DFT results

| Crystal | Symmetry | System | Method | Result |
|---|---|---|---|---|
| Mg2CdZn5Se8 | R3m | - | PBE+D2 | calculated band gap Eg 0.95 eV |
| MoW2 | I4/mmm | on the lattice of NbW2 | DFT (PBEsol) | DOS within ~0.2 eV of EF 0.531 states/eV per atom; Fermi-surface average of vF 6.961 10⁵ m/s; unscreened plasma energy averaged over polarisation directions 7.459 eV; Drude ħω_p (ab-plane component) 7.481 eV; ħω_p,c 7.414 eV; orientationally averaged ρλ figure of merit 7.804 10⁻¹⁶ Ω m² |